Crystal & Case & Method & Remark & Result \\
\hline
gaseous V(NtBu)F3⁺ & doublet, cation of: (tert-butylimido)trifluorovanadium & ωB97X-D3(BJ) & the ion is at best metastable & net atomic charge of vanadium in the Hirshfeld scheme 0.81 e; Hirshfeld charge on the NtBu ligand 0.56 e; algebraically smallest Hirshfeld charge of an individual fluorine atom -0.14 e; most positive fluorine Hirshfeld atomic charge -0.11 e; spin population (Hirshfeld) of the vanadium atom -0.51; net spin on the NC(CH₃)₃ ligand by Hirshfeld partitioning 1.51 \\
non-crystalline In-Zn oxide of metal composition In:Zn = 1:2 & Zn atom (neighbours O at 1.91, 1.98, 2.02 and 2.10 Å; nearest metal In at 2.91 Å; 2.51 Å from the defect) at an O vacancy (charge +2; the missing O was bonded to 1 In and 3 Zn; nearest metals Zn at 2.5 Å, In at 2.8 Å, Zn at 2.9 Å, Zn at 3.0 Å and Zn at 3.1 Å) & HSE06 ΔSCF on r2SCAN geometries & not checked against measurements; a learned potential made the glass; without the cell's charged background, about 0.2 eV higher per unit of positive charge & Zn 2p core-level shift (CLS) from the mean Zn binding energy in the pristine film 0.72 eV \\
the reaction Ni(CH2CHCH2)(Cp)* → Ni(Cp)* + CH2CHCH2* on Ni-terminated δ-Ni2Si(100) (axes b < a < c) precovered with 4.8 I per nm² & 1.05 nm² cell & harmonic transition-state theory on RPBE//rev-vdW-DF2 & a lower path may have been missed; DFT didn't follow the whole path; may be too fast, as any rise to the separated fragments isn't counted & log10 γ (reaction probability per gas-phase collision with the surface, no blocking by the layer, 300 °C) -24.5 \\
the fourth transition state in the aqueous cleavage of the Si-N bond of SiF3-N(CH3)2 (a cluster model of SiCN) by F⁻ & 3 further explicit waters, etchant at 1 mol/L, associative path; at this point: Si-N breaks & B3LYP-D4/C-PCM & - & length of the Si–N bond to the leaving group 3.326 angstrom; absolute value of the imaginary frequency 52 1/cm \\